Computed values

Formula & Space group & System & Theory & Remark & Result \\
\hline
Ta$_4$Mo$_3$ & No. 160 & - & DFT-LDA & - & density of states N(E) averaged over approximately E$_F$ ± 0.4 eV 0.813 states/eV per atom \\
TaPd$_3$ (100) & No. 59 & film thickness 6.8 Å & rMS-RPBEl & - & workfunction 4.6 eV \\
KTlCl$_2$ & No. 160 & europium-for-potassium substitution, substituted fraction x = 1/7 & r2SCAN meta-GGA & - & total spin moment m$_s$ of the cell 8 μ_B; maximum local spin moment 6.905 μ_B \\
SrYAuSe2S & Pm & - & PET-OMAD-S (machine-learned potential) & doubtful: the cell and its end members may not have kept one structure & energy of mixing ΔE$_{mix}$ (reference states: SrYAuSe$_3$ and SrYAuS$_3$, both in space group P21/m) 18.01 meV atom⁻¹ \\
Cs$_2$TaF$_2$Br$_4$ (110) & No. 12 & film thickness 6.1 Å & r2SCAN+rVV10+SOC & - & density of states N(E) averaged over approximately E$_F$ ± 0.2 eV 0.566 states/eV per atom \\
Ta$_4$C$_2$SbAs (11$\bar{2}$0) & No. 187 & film thickness 6.6 Å & DFT (PBEsol) & - & workfunction 4.3 eV \\
CaFePN & No. 129 & cadmium-for-calcium substitution, substituted fraction x = 1/8 & HSE06 hybrid DFT & - & energy of substitution 3.8 eV \\
Tl$_6$SePo$_2$ (001) & No. 12 & film thickness 8.2 Å & HSE06 hybrid DFT & - & electron affinity (EA) 4.0 eV \\
TeSe2 & C2 & - & r2SCAN+D3(BJ) & - & unit-cell edge length a 7.647 angstrom; lattice constant b 4.273 angstrom; unit-cell parameter c 5.329 angstrom \\
Rh3Ni & Pmmm & neutral Rh-on-Ni antisite, 32-atom cell & r2SCAN meta-GGA & - & mean radial shift ⟨Δr⟩ of the defect's first neighbours (negative if inward) 0.019 angstrom; largest displacement of a host atom 0.028 angstrom \\
SnSi$_2$N$_4$ & No. 9 & oxygen-for-nitrogen substitution (site 2 of 4), substituted fraction x = 1/16 & HSE06 hybrid DFT & - & unit-cell edge length a 6.568 angstrom; lattice constant b 9.858 angstrom; unit-cell parameter c 5.787 angstrom; average nearest-neighbor distance at the 2-coordinate dopant site 1.705 angstrom; ΔV$_{atom}$/V$_{atom}$ 0.479 % \\
MoRu$_4$Co & No. 187 & - & DFT (PBEsol) & - & average volume per atom 13 A^3/atom \\
Ag$_4$GaSnSb$_2$ & No. 25 & - & DFT-LDA & - & density of states N(E) averaged over approximately E$_F$ ± 0.4 eV 0.326 states/eV per atom \\
Nb$_2$WCo$_9$ & No. 123 & molybdenum-for-niobium substitution, substituted fraction x = 1/8 & r2SCAN+SOC & - & density of states N(E) averaged over approximately E$_F$ ± 0.4 eV 0.784 states/eV per atom \\
thorium disulfide (311) & No. 225 & film thickness 11.9 Å & HSE12s & - & theoretical band gap E$_g$ 3.0 eV \\
ordered Hf$_{1.5}$Zr$_{0.5}$BiP (11$\bar{2}$0) & No. 156 & film thickness 3.8 Å & HSEsol & doubtful & density of states N(E) averaged over approximately E$_F$ ± 0.2 eV 0.407 states/eV per atom \\
MgLa$_2$Rh$_3$Ge$_4$ & No. 115 & potassium-for-lanthanum substitution, substituted fraction x = 1/8 & r2SCAN meta-GGA & - & energy of substitution 3.1 eV \\
Hf3Zr2N5 & Cm & - & optB86b-vdW & - & density of states N(E) averaged over approximately E$_F$ ± 0.4 eV 0.344 states/eV per atom \\
LuPb$_2$SbO$_6$ & No. 12 & neutral hydrogen interstitial, 30-atom simulation cell & r2SCAN meta-GGA & doubtful: the cell's symmetry or starting geometry may have kept it from a lower structure & largest displacement of a host atom 0.112 angstrom \\
Zr$_2$NbCN$_2$ & No. 139 & neutral niobium vacancy, 30-atom simulation cell, with respect to the elemental phases & r2SCAN meta-GGA & - & defect formation enthalpy ΔH$_f$ 3.1 eV \\
Pd$_4$As & No. 114 & - & PET-OMat-S (machine-learned potential) & - & compression modulus 144 GPa \\
L12 Ni3Fe & Pm-3m & Ir substituting for Ni, 1 in 24 & DFT (PBEsol) & doubtful & total spin moment m$_s$ of the cell 36.95 μ_B \\
ordered Ga$_{0.6}$Al$_{0.4}$P & No. 5 & silicon-for-phosphorus substitution (site 3 of 3), substituted fraction x = 1/15 & r2SCAN+SOC & - & energy of substitution 2.4 eV \\
Mg6AuZn & I4/mmm & (100) surface, 9.1 Å film & r2SCAN meta-GGA & - & workfunction 3.9 eV \\